Calculated properties

PtRu6Nb5 [Immm]
functional: r2SCAN+SOC
theoretical band gap: 0.00 eV

(11-20)-oriented Mn2PbCl6 surface [P-31m], film 9.7 angstroms in thickness
functional: HSE12s
theoretical band gap: 4.43 eV

(110)-oriented Cd2Sr surface [Imma], film 4.3 angstroms in thickness
functional: WC
theoretical band gap: 0.00 eV

VWTaC3 [P3m1]
functional: HISS+SOC
theoretical band gap: 0.00 eV